Computed values

compound  space group  theory  effective hole mass mh* along the direction of smallest mass [mₑ]  effective hole mass mh* along the direction of largest mass [mₑ]  separation ΔE between the top valence band and the next lower band at the hole band edge [eV]  smallest splitting between the lowest and next conduction bands near the conduction band minimum [eV]  minimum splitting between the top two valence bands near the VBM [eV]
NbInPb2O6  Amm2  a calculation of effective masses (r²SCAN on HSE06's structure, without spin-orbit coupling)  0.46  1.32  1.01  0.34  0.88